{"compound": "Lu4S5O", "space_group": "C2", "method": "DFT-PBEsol", "theoretical band gap [eV]": 2.18}
{"compound": "cubic cadmium(II) sulfide (110)", "space_group": "F4̄3m", "system": "10.3 Å film", "method": "DFT (LDA)", "surface energy γ [J m⁻²]": 0.61}
{"compound": "HfTiGe₂Si₂", "space_group": "F222", "method": "DFT-r2SCAN", "DOS near EF (about ±0.2 eV) [states/eV per atom]": 0.330}
{"compound": "beta-gallium(III) nitride (110)", "system": "6.4 Å film", "method": "DFT-PBEsol", "remark": "doubtful: it includes the strain energy of another functional's geometry", "surface energy γ [J m⁻²]": 1.94}